## bare Cu(111) versus AlN(0001), with NH2 on three in four of the top Al atoms and NH3 on the rest, initial uptake of trichloro(cyclopentadienyl)hafnium with no inhibitor, precursor at 10 Pa
transition-state theory on r²SCAN+rVV10 (no better than guessing on published processes) results
remark: this method missed its lab check on sticking probabilities; first steps on ideal surfaces, not a film's selectivity; the limits are for a further step that takes 1 s or no time; this approach missed its lab check on selectivity
lower limit of log10 r_uptake(Cu(111)) − log10 r_uptake(AlN) at 150 °C: 9.9
lower limit of log10 r_uptake(Cu(111)) − log10 r_uptake(AlN) at 250 °C: 6.0
lower limit of log10 r_uptake(Cu(111)) − log10 r_uptake(AlN) at 350 °C: 3.3
upper end of the range of log10(rate on Cu(111) / rate on AlN) for uptake at 150 °C: 12.8
upper end of the range of log10(rate on Cu(111) / rate on AlN) for uptake at 250 °C: 11.7
upper end of the range of log10(rate on Cu(111) / rate on AlN) for uptake at 350 °C: 10.9